DFT results

Formula, Symmetry, System, Method, Result
monoclinic Pt5Ag3, #8, -, GGA-PBEsol, mean density of states in a window of roughly ±0.4 eV centred on E_F 0.759 states/eV per atom
monoclinic LaScAl4, #12, "neutral missing Sc atom, 36-atom cell", SG4, mean density of states in a window of roughly ±0.4 eV centred on E_F 0.570 states/eV per atom
trigonal Zr6AlTe2, #157, "substitutional Br on the Te site, 1 in 6", HSE, mean density of states in a window of roughly ±0.4 eV centred on E_F 0.602 states/eV per atom
Hf4ZrTiN2, C2/m, -, GGA-PBEsol, mean density of states in a window of roughly ±0.4 eV centred on E_F 0.627 states/eV per atom; ΔH_mix relative to Hf2TiN (Immm) and Hf2ZrN (Immm) 18.41 meV per atom